Simulation summary

At the r²SCAN + Landauer transport level, C at the Σ7 [0001] symmetric tilt grain boundary with (213̄0) boundary plane in hcp Ru (interstitial solute, areal density 1.64 nm⁻²) (remark: this method missed its lab check on pure metals' clean boundaries; may not be converged) shows a segregation-induced change in GB specific resistance of 0.068 fΩ m², a Sharvin-corrected specific resistance of 0.644 fΩ m², an average electron reflection coefficient of 48.6 % and a Landauer conductance per unit area of 0.7545 ×10¹⁵ S/m².